Computed values

formula; method; remark; Ea along [-111], with any defect formation energy included [eV]; Ea along [1-45], with any defect formation energy included [eV]
Cu diffusion along the Σ7 (321)[-111] symmetric tilt grain boundary in fcc Rh; RPBE; the same calculation in r2SCAN missed its lab check; 1.72; 1.72